We ran HISS on N-on-O substitutional defect near the amorphous SiO2/amorphous InGaZnO4 heterointerface (site with 1 Ga, 1 In and 1 Zn neighbors in amorphous InGaZnO4, 2.5 Å away from interface 1) (remark: one site in one model; a metastable level in HSE06; includes a wider rearrangement of the stack; not converged with the cell's size; the same calculation in HSE06 missed its lab check) and found that its transition level above valence band of amorphous InGaZnO4 (+1/0) is 1.87 eV.

When N-on-O substitutional defect near the amorphous Al2O3/amorphous InGaZnO4 heterointerface (site with 2 Ga, 1 In and 1 Zn neighbors in amorphous InGaZnO4, 6.6 Å away from interface 2) is calculated with HSE (remark: one site in one model; a metastable level; the glass itself may hold the carrier; includes a wider rearrangement of the stack; not converged with the cell's size; an unsure charge correction; this method missed its lab check), the transition level above valence band of amorphous InGaZnO4 (+5/+4) is 2.35 eV, the transition level below conduction band of amorphous InGaZnO4 (+5/+4) is 0.27 eV, the transition level above valence band of amorphous Al2O3 (+5/+4) is 2.29 eV and the transition level below conduction band of amorphous Al2O3 (+5/+4) is 3.15 eV.